Simulation summary

crystal & symmetry & expt. & theory & result \\
\hline
CuGaAlO$_{2}$(PO$_{4}$) & Cc, no. 9 & - & HSE06 & calculated least direct gap 3.63 eV; calculated band gap with spin-orbit coupling 3.62 eV; density 2.59 g/cm³; energy above competing phases 38 meV/atom \\
Mn3V2O8 & P4332 & - & HSE06 & calculated least direct gap 3.39 eV; density 4.23 g/cm³; energy above competing phases 9 meV/atom \\
LiSrCaMg$_{2}$AlN$_{4}$ & P2$_{1}$/m, no. 11 & - & HSE06 & calculated least direct gap 3.36 eV \\
Mg$_{2}$CdAs$_{2}$ & P$\bar{3}$m1, no. 164 & - & HSE06 & calculated least direct gap 1.09 eV; calculated band gap with spin-orbit coupling 0.79 eV \\
Cu$_{2}$ThTi$_{2}$O$_{7}$ & C2/m, no. 12 & - & HSE06 & calculated least direct gap 2.03 eV; calculated band gap with spin-orbit coupling 2.03 eV; density 6.29 g/cm³; energy above competing phases 47 meV/atom \\
ZnO & P42/mnm & ZnO (P63mc): band gap 3.3 eV (298 K); ZnO (wurtzite, P63mc): density 5.67 g/cm³ (300 K) & HSE06 & calculated least direct gap 2.50 eV; density 5.41 g/cm³; energy above competing phases 24 meV/atom \\
tetragonal AgGaS$_{2}$ & - & band gap 2.6 eV (chalcopyrite, direct, approximate), band gap 2.64 eV (300 K, direct, absorption) & HSE06 & calculated least direct gap 2.25 eV; calculated band gap with spin-orbit coupling 2.24 eV \\
Ta$_{2}$FeIrGeSb & Pmn2$_{1}$, no. 31 & - & HSE06 & calculated least direct gap 1.84 eV \\
FrMgSb & Pnma, no. 62 & - & HSE06 & calculated least direct gap 1.49 eV; calculated band gap with spin-orbit coupling 1.32 eV \\
InAl(BO3)2 & R-3 & - & HSE06 & calculated least direct gap 6.10 eV; calculated band gap with spin-orbit coupling 6.04 eV; density 4.73 g/cm³; energy above competing phases 7 meV/atom \\
Ba$_{2}$LuMgH$_{3}$O$_{3}$ & R3m, no. 160 & - & HSEsol & calculated least direct gap 4.03 eV; density 5.95 g/cm³; energy above competing phases 101 meV/atom \\
GdLu2Al5O12 & I4122 & - & HSE06 & calculated least direct gap 6.26 eV \\